Calculated properties

Within DFT-PBEsol, a neutral W vacancy in W2Mo13 (P-1) (30-atom cell) is found to have a DOS near E_F (about ±0.4 eV) of 0.653 states/eV per atom.

Within r²SCAN+SOC, the neutral C interstitial (C_i) in Rh4Zn2SnSi (P4/mmm) (32-atom host supercell, chemical potentials taken from the elemental phases) is found to have a defect formation energy of 2.30 eV.

A neutral Pt vacancy (V_Pt) (next to 12 Pt) in Pt7Ag (Fm-3m) (32-atom host supercell) was studied in DFT (r2SCAN), where its average displacement of first-nearest-neighbor atoms away from the defect site equals -0.063 angstrom and its greatest distance moved by any host atom equals 0.063 angstrom.

Within BEEF-vdW, TiNbGe (P-62m) (remark: doubtful: it includes the strain energy of another functional's geometry) is found to have a heat of formation of -0.53 eV atom⁻¹.

Within DFT-PBEsol, a neutral Se vacancy (V_Se) in ordered YTe0.5Se0.5 (P4mm) (32-atom host supercell) is found to have a DOS near E_F (about ±0.4 eV) of 0.512 states/eV per atom.

A (1 0 0) slab of Sr2Cu3O5 (Cmmm) (3.9 Å thick layer) was studied in DFT (r2SCAN), where its specific surface energy equals 1.11 J/m².

Within DFT (r2SCAN), Zr substituting for Bi (site 1 of 2) in Ca2Bi2O7 (Imma) (1 in 8) is found to have a unit-cell parameter a of 7.637 angstrom, a b-axis length of 10.65 angstrom, a cell parameter along the c axis of 7.627 angstrom, an average distance from the dopant site to its 6 nearest neighbors of 2.096 angstrom and a relative change in mean atomic volume of -0.214 %.

Within MS-B86bl, a (0 0 1) slab of Nb3Ru (Cmcm) (4.5 Å thick layer) is found to have an electron work function of 4.16 eV.

A neutral Cs vacancy (V_Cs) in CsNiC2N2Cl (I4/mmm) (28-atom host supercell) was studied in PBEsol+DMFT, where its largest paramagnetic-state d-shell local moment at long times equals 1.652 μB and its max. d-shell μ_inst equals 1.779 μB.

Ag substituting for Pb (5-fold site) in Pb3CdS4 (Imm2) (1 in 9) was studied in vdW-DF3-opt2, where its substitutional energy equals 1.43 eV.

A (10-10) slab of In2AlN3 (P-3m1) (8.2 Å thick layer) was studied in hybrid DFT (HSE06), where its electron work function equals 5.08 eV.

The (100) surface of Ba8Mg (I4/mmm) (14.2 Å film) was studied in DFT (r2SCAN), where its electron work function equals 2.35 eV.

Within DFT-PBEsol, the (010) surface of GaAl2B2N5 (Imm2) (7.1 Å film) is found to have a CBM depth below vacuum of 2.48 eV.

Within PBEsol+DMFT, Cu-site Ag (Ag_Cu) in RhPtCuAl (F-43m) (1 of 8 replaced) is found to have a largest paramagnetic-state d-shell local moment at long times of 0.058 μB and a max. d-shell μ_inst of 1.124 μB.

A (0 1 0) slab of In2Al (Fddd) (9.7 Å thick layer) was studied in vdW-DF, where its electron work function equals 3.81 eV.

Within DFT (r2SCAN), a neutral Sb vacancy (V_Sb) in Zr4Sb2AsP (P-3m1) (32-atom host supercell, chemical potentials taken from the elemental phases) is found to have a defect formation energy of 3.54 eV.